Q: What does PBEsol give for Pd2Li3 (R-3m)?
A: The atomic volume is 13.3 Å³ per atom.